compound  symmetry  system  method  remark  result
niobium trialuminide (NbAl3)  I4/mmm, No. 139  Hf dissolved, rich limits set by the pure elements or spontaneous vacancies, ignoring other compounds  optB86b-vdW on r2SCAN geometries  the same calculation in r2SCAN missed its lab check; this route is in doubt  equilibrium activation energy for diffusion by the Al vacancy mechanism, relative to its most stable site (Nb-rich limit) 2.64 eV; equilibrium activation energy for diffusion by the Al vacancy mechanism, relative to its most stable site (Al-rich limit) 5.44 eV
gas-phase formation of VOCl2I and SiH2ClI from VOCl3 and SiH2I2 via ligand exchange  -  -  transition-state theory with Eckart tunneling on PW6B95-D3(BJ)//ωB97X-D3(BJ)  not checked against measurements  log₁₀[k_∞(100 °C)/(cm³ molec⁻¹ s⁻¹)] -27.5; log₁₀[k_∞(200 °C)/(cm³ molec⁻¹ s⁻¹)] -25.0; log₁₀[k_∞(300 °C)/(cm³ molec⁻¹ s⁻¹)] -23.3; log₁₀[k_∞(400 °C)/(cm³ molec⁻¹ s⁻¹)] -22.1
the reaction Al(CH3)2Cl* → Al(CH3)2* + Cl* on Al-terminated Al3Ti(110) precovered with 10.0 Cl per nm²  -  1.4 nm² cell  rev-vdW-DF2  this method missed its lab check on clean surfaces' barriers; the surface itself rearranges; counts from the reactant's rearranged layer; may include a further rebuilding of the surface; the clean surface's value is doubtful  transition-state destabilisation relative to the clean surface, both energies referenced to the gas (positive = less stable) 3.54 eV
substitutional fluorine impurity (F_O) in an amorphous oxide of In and Zn in the atomic ratio 1:2  -  -  HISS  a learned potential made the glass; not checked against measurements; some of the neutral vacancies are shallow in r2SCAN, and may ionise in a larger cell  standard deviation over sites of the Fermi level, counted upwards from the conduction band minimum, at which the ion takes two electrons and parts into a neutral O vacancy and a distant ion (charge +1) 0.24 eV
In on Si's site near the interface of amorphous SiO2 on amorphous InGaZnO4  -  2.1 Å into the amorphous SiO2 from interface 1, at a site bonded to 4 O  TASK  one site in one model; a metastable level in HSE06; includes a wider rearrangement of the stack; the same calculation in HSE06 missed its lab check  0/-1 trap level above the valence band edge of amorphous InGaZnO4 0.40 eV
GaN (10-10) slab with every top Ga bonded to one OH and every top N to one H, plus 6.1 adsorbed HCl per nm²  -  0.99 nm² cell  r2SCAN+rVV10  a rebuilt layer, which a real surface needn't reach  E_v of the slab's upper half relative to E_vac -7.26 eV; lowest unoccupied eigenvalue of the upper half of the slab, aligned to the vacuum level -4.69 eV
CH2CH2I adsorbed on Rh(111) precovered with 1.9 acac per nm²  -  1.57 nm² cell, acac: acetylacetonate  rev-vdW-DF2  an adsorbed state may be short-lived  net Bader charge of the adsorbate 0.19 e; work function change upon adsorption, ΔΦ -0.19 eV; top harmonic vibrational frequency of the adsorbed species 3057 cm⁻¹
gaseous BMe3(OMe2)  -  name: (dimethyl ether)trimethylboron  CCSD(T)//ωB97X-D3(BJ)  not checked against measurements  vertical ionization potential 9.90 eV; adiabatic ionization potential 8.35 eV
second transition state (TS2) for breaking the Si-N bond of the Si3N4 model cluster Si(OH)3-NHSi(NH2)3 with HF in water  -  3 further explicit waters, etchant at 1 mol/L, associative path; at this point: Si-N breaks  B3LYP-D4/C-PCM  -  silicon–nitrogen separation along the bond to the leaving group 2.405 Å; modulus of the imaginary frequency ω_i 136 cm⁻¹
reaction Co(Me-amd)2(g) + 4 SiH3Cl(g) → CoSi2(s) + 2 CH3CHNCH3(g) + 2 SiCl2(g) + 2 HCN(g) + 7 H2(g)  -  Me-amd: N,N'-dimethylacetamidinate  r2SCAN+rVV10//rev-vdW-DF2  this method missed its lab check, putting depositions too far uphill  electronic energy change of the reaction, ΔE 4.85 eV; ΔG_rxn (200 °C, each gas at 1 bar) -0.76 eV; ΔG_rxn (300 °C, each gas at 1 bar) -1.77 eV; ΔG_rxn (400 °C, each gas at 1 bar) -2.79 eV
H-terminated Ge(111) (one H per top Ge atom) with 0.8 HCl per nm² adsorbed  -  1.25 nm² cell  r2SCAN+rVV10  a rebuilt layer, which a real surface needn't reach  initial mean Bader charge of surface Ge later bonded to 1 added Cl 0.00 e; mean Bader charge of surface Ge bonded to 1 added Cl, after modification 0.47 e; initial mean bond distance to back-bonded Ge neighbours, intact bonds, for surface Ge that takes up 1 added Cl 2.438 Å; ⟨d(Ge–Ge)⟩ of the intact back bonds after modification for surface Ge bonded to 1 of the added Cl atoms 2.477 Å
reactant complex of the gas-phase reaction Al(CH3CH(CH3)O)(CH3)2 + SiF(OSiH3)3 → Al(CH3CH(CH3)O)(CH3)F + Si(CH3)(OSiH3)3  -  singlet; second reactant: a molecular model of a fluoride; surface modeled: silica  ωB97X-D3(BJ)  -  Al–C distance (bond broken in the reaction) 1.95 Å; Mayer bond order of the Al–C bond broken in the reaction 1.15; Si–F distance (bond broken in the reaction) 1.58 Å; Mayer bond order of the Si–F bond broken in the reaction 1.23; Al–F distance (bond formed in the reaction) 4.20 Å; Mayer bond order (MBO) of the Al–F bond created during the reaction 0.00
am-InGaZnO4 with a surface OH concentration of 6.9 per nm²  -  surface O atom (bonded to H and In, and to Al of the adsorbate; 0.3 Å above the adsorbate-free surface's top heavy atom) beside the adsorbed product of the step O-AlEt2* + H2O → O-AlEt(OH)* + C2H6 (earlier: AlEt3 monomer binds at O-H and loses Et as C2H6), coverage 0.86 per nm²  r2SCAN ΔSCF on r2SCAN+rVV10 geometries  its lab check passed, but had no case like this; one small patch, and a learned potential made the glass; the surface is metastable, as it has a lower form; the product may have lower forms  E_B(O 1s) (adsorbate-free surface E_vac = 0, calibrated to one experimental line) 536.95 eV; ΔE_B(O 1s) relative to the substrate line 2.41 eV; O 1s XPS shift due to initial-state effects, measured from the substrate's own peak 0.63 eV; O 1s XPS shift due to final-state effects, measured from the substrate's own peak 1.78 eV
loss of one F atom from adsorbed SiHF to the Si/Ti-terminated Ti5Si3(0001) surface, leaving SiH* and F*  -  -  RPBE//rev-vdW-DF2  not checked against measurements; the program warned about an electronic state  reaction energy for separately adsorbed reactants and products -0.76 eV
Mo(acac)3* → Mo(CH3C(O)CC(CH3)O)(acac)2* + H* on Zn-modified Mo(110) (Zn coverage 14.3 nm⁻²)  -  1.75 nm² cell, acac: acetylacetonate  harmonic transition-state theory on RPBE//rev-vdW-DF2  may be too fast, as any rise to the separated fragments isn't counted; the reactant is unbound in this method, so this means little  log10 k_fwd (s⁻¹) at 200 °C -19.8; log10 k_fwd (s⁻¹) at 300 °C -14.4; log10 k_fwd (s⁻¹) at 400 °C -10.6
Be on Ta's site in amorphous Ta50N32O18  -  mean over sites  RPBE on r2SCAN geometries  not checked against measurements; a learned potential made the glass; only 1 site gave a value; sites were chosen for an easy hop of the host's atom  solute–vacancy binding energy for an adjacent Ta vacancy (positive = attraction) 0.70 eV; activation energy offset from tantalum self-diffusion by vacancy hopping (migration energy difference minus vacancy binding energy) -1.87 eV
a-Ga-Zn-O (cation ratio Ga:Zn = 1:2)  -  Zn atom (bonded to 4 O; 3.69 Å from the defect) at interstitial H (charge -1; as H on metal; nearest metals Ga at 1.5 Å, Ga at 2.6 Å, Zn at 2.9 Å, Zn at 3.0 Å and Ga at 3.1 Å)  LAK on r2SCAN geometries  such values missed their lab check; a learned potential made the glass; usually not the lowest form at this charge; includes a lasting rearrangement of the glass; the sign means little, as η is near 1  ⁶⁷Zn C_Q -16.9 MHz
o-hafnia  Pca21, No. 29  vacancy–Al complex (V_O–Al_Hf), charge +2, spin 1/2, on the O site with 4 Hf at a mean 2.18 Å, about C1 symmetry, nucleus: Hf with 7 O at 2.01 to 2.32 Å, 2.32 Å from the atom with the most spin  HSE06  the electron may be partly the host's own; the isotropic part lacks core polarization  hafnium-177 hyperfine interaction tensor eigenvalue closest to zero -6.49 MHz; ¹⁷⁷Hf HFC principal value A_ii (second largest in magnitude) -7.12 MHz; hafnium-177 hyperfine interaction tensor eigenvalue farthest from zero -7.54 MHz
film of HfO2 on SiO2-covered Si(110)  -  O atom (bonded to 2 Si at 1.62 to 1.65 Å with an angle of 140°; 4.4 Å from the defect's centre; 0.6 Å into the amorphous SiO2 from the Si/SiO2 interface at the channel's lower face) at interstitial H (charge -1; 0.6 Å into the amorphous SiO2 from the SiO2/HfO2 interface nearest the channel's lower face) in a stack  HSE06 ΔSCF  atoms' shifts narrowly missed their lab check; one small model of the interface  O 1s CLS vs. the same atom with the defect absent -0.16 eV
gas-phase dissociation Zr(tBu)(OMe)3 → Zr(tBu)(OMe)2 + OCH3  -  -  B2GP-PLYP-D3(BJ)//ωB97X-D3(BJ)  not checked against measurements  dissociation energy at 0 K 5.17 eV
OH-terminated anatase TiO2(001) (4.7 terminal OH nm⁻²)  -  C atom (bonded to 2 H, O and C) of intact adsorbed EtOH, coverage 0.78 per nm²  HSE06 ΔSCF on r2SCAN+rVV10 geometries  not checked against measurements; the real surface's full reconstruction is left out  ΔE_B C 1s (ref. C bonded to 2 H, O and C in gaseous EtOH) 0.03 eV
H-passivated InN(0001), except at the reaction site  -  reaction AlCH3(g) + NH2* → NH(AlH(CH3))* (insertion in a surface bond) at a surface In atom, H on three top atoms in four, a neighbouring In bears H, 1.30 nm² cell  rev-vdW-DF2//r2SCAN+rVV10  not checked against measurements; its electronic state is in doubt; the path was followed in a higher electronic state; the surface has already gained unpaired spins; the surface rearranged as it relaxed  adsorption energy before reaction (negative if bound) -3.48 eV
interstitial O near the interface of amorphous Al2O3 on β-Ga2O3(-201)  -  3.1 Å into the amorphous Al2O3 from interface 1, bonded to 2 Al + 1 O at charge +2, bonded to 3 Al at charge -2, Fermi level at the VBM of β-Ga2O3, against O2 molecules  HSE06  one site in one model; not checked against measurements  ΔE_f, charge state 0 1.38 eV; ΔE_f, charge state -2 7.23 eV
clean, dimerized Si0.5Ge0.5(100) with p(2x2) dimer buckling  -  As atom (in AsH2; bonded to 2 H, and to Si of the surface) of reacted AsH3 (split into AsH2 (on Si) and H (on Si)), coverage 0.82 per nm²  HSE06 ΔSCF on r2SCAN+rVV10 geometries  not checked against measurements; one random arrangement of the alloy; other products may be lower  XPS chemical shift of As 3d5/2 vs. As bonded to 3 H in AsH3(g) -2.71 eV